DFT results

Formula, Functional, Remark, Φ_Bn [eV], Φ_Bp [eV]
monolayer WSe2 on graphite, r²SCAN+rVV10 with HSE06 band edges, "this method failed a lab check: a barrier's change between two contacts, against spectra", 1.02, 0.728